First-principles data

| Compound | Space group | Theory | Remark | Average electron effective mass [m₀] |
|---|---|---|---|---|
| Rb$_2$CaMgF$_6$ | Fm$\bar{3}$m, no. 225 | M11-L | - | 0.50 |
| As$_3$PSe$_6$ | Pm, no. 6 | r²SCAN+D3(BJ) | doubtful: the gap is so narrow that the bands may be inverted | 0.14 |
| CsAgF$_2$ | R$\bar{3}$m, no. 166 | GGA-PBEsol | - | 0.91 |
| LaTeF | P4/nmm, no. 129 | GGA-PBEsol | - | 0.40 |
| Pb$_5$SnS$_5$Se | P3m1, no. 156 | TASK | doubtful | 0.20 |
| Mg$_2$Zn$_2$STe$_2$Se | Pm, no. 6 | HSE | - | 0.19 |
| ordered CaS$_{0.8}$Se$_{0.2}$ | I4/mmm, no. 139 | SG4 | doubtful | 0.39 |
| RbCdIrI$_2$Br$_2$Cl$_2$ | P1, no. 1 | BLYP | - | 2.00 |